First-principles data

At the rev-vdW-DF2//r2SCAN+rVV10 level, the etch step (*Ge)2(*SiCl)SiCl + Cl(g) → (*Ge)2SiCl2 + *SiCl• (Cl• breaking the Si-Si dimer bond; Ge in place of two of the site's Si neighbours) on dimer-reconstructed Si(100)-(2×1) surface with each dimer atom capped by one Cl (cell area 1.18 nm²) (remark: not checked against measurements; without the halogen atom's spin-orbit coupling) shows an adsorption energy before reaction (negative if bound) of -0.42 eV.
At the HSE06-D3(BJ)//r2SCAN+rVV10 level, the reaction O-SiMe3* + NH2 → O-SiMe2(CH2)* + NH3 (hydrogen abstraction by a radical; following O-H* + SiMe3(NMe2) → O-SiMe3* + HNMe2; the grafted Si is bonded to one O of the surface) on α-cristobalite SiO₂(101) with 4.9 Q3 silanols (single Si-OH) per nm² (surface supercell of 1.63 nm²) (remark: not checked against measurements) shows an adsorption energy before reaction (negative if bound) of -0.46 eV, a reaction energy from separated reactants to separated products of -0.34 eV, an E_rxn with the gaseous product still adsorbed, relative to the separated reactants of -0.49 eV and a desorption energy of the gaseous product of 0.15 eV.
At the r2SCAN+rVV10 level, the etch step (*Ge)(*Si)SiCl2 + HCl(g) → (*Si)SiCl3 + *GeH (HCl breaking the Si-Ge back bond; once the site has reacted with 1 Cl2) on (100)-(2×1) Si₀.₅Ge₀.₅ with one Cl on each dimer atom (cell area 1.22 nm²) (remark: not checked against measurements; includes the strain of a crowded layer; one random arrangement of the alloy) shows an adsorption energy before reaction (negative if bound) of -0.18 eV and a ΔE (separated reactants → product, best site) of -0.69 eV.